DFT results

| Formula | Symmetry | experiment | Functional | Result |
|---|---|---|---|---|
| TaFeSi | Pnma, orthorhombic | - | r2SCAN+rVV10 | calculated density 10.84 g/cm³; E_hull (compound itself excluded from the hull) -64 meV/atom; cohesive energy of the solid 6.57 eV per atom; N(E_F) 0.57 per eV per atom |
| Hf₂WSi₂ | P4/mbm, tetragonal | - | r2SCAN | calculated density 12.01 g/cm³; E_hull (compound itself excluded from the hull) -8 meV/atom; cohesive energy of the solid 6.75 eV per atom; N(E_F) 0.25 per eV per atom |
| Fe₇Ti₅O₁₈ | P1, triclinic | - | r2SCAN+U | calculated density 4.83 g/cm³; E_hull (compound itself excluded from the hull) 11 meV/atom |
| Sc₅AsTe₅ | C2/m, monoclinic | - | r2SCAN+rVV10 | calculated density 5.42 g/cm³; E_hull (compound itself excluded from the hull) 45 meV/atom; cohesive energy of the solid 4.76 eV per atom; N(E_F) 0.43 per eV per atom |
| thulium oxyorthosilicate (Tm₂SiO₅) | P2₁/c, monoclinic | - | r2SCAN | calculated density 7.67 g/cm³; E_hull (compound itself excluded from the hull) 16 meV/atom |
| hafnium triselenide (HfSe₃) | P2₁/m, monoclinic | - | r2SCAN+rVV10 | calculated density 7.30 g/cm³; E_hull (compound itself excluded from the hull) -14 meV/atom; cohesive energy of the solid 4.87 eV per atom |
| BaRu₂Ge₂ | Fddd, orthorhombic | - | r2SCAN | calculated density 7.45 g/cm³; E_hull (compound itself excluded from the hull) -125 meV/atom; cohesive energy of the solid 5.02 eV per atom; N(E_F) 0.27 per eV per atom |
| alpha-Ga₄GeO₈ | - | - | r2SCAN | calculated density 5.65 g/cm³; E_hull (compound itself excluded from the hull) 1 meV/atom; cohesive energy of the solid 4.94 eV per atom |
| ditantalum nitride (Ta₂N) | P3̄1m, trigonal | Ta2N (P63/mmc): cohesive energy = 7.98 eV per atom (atomization enthalpy at 298 K, thermochemical cycle); Ta2N (hexagonal): density = 15.81 g/cm³ | r2SCAN | calculated density 15.67 g/cm³; E_hull (compound itself excluded from the hull) -108 meV/atom; cohesive energy of the solid 7.94 eV per atom; N(E_F) 0.29 per eV per atom |
| Nb₅Si₄ | P4₁2₁2, tetragonal | - | r2SCAN | calculated density 6.74 g/cm³; E_hull (compound itself excluded from the hull) 44 meV/atom; cohesive energy of the solid 6.29 eV per atom; N(E_F) 0.58 per eV per atom |
| SrMgB₂O₅ | P2₁/c, monoclinic | density = 3.499 g/cm³ (calculated from X-ray cell, X-ray diffraction) | r2SCAN | calculated density 3.50 g/cm³; E_hull (compound itself excluded from the hull) 0 meV/atom; cohesive energy of the solid 6.29 eV per atom |
| BaBe₃O₄ | P6̄2c, hexagonal | - | r2SCAN | calculated density 4.39 g/cm³; E_hull (compound itself excluded from the hull) 9 meV/atom; cohesive energy of the solid 6.04 eV per atom |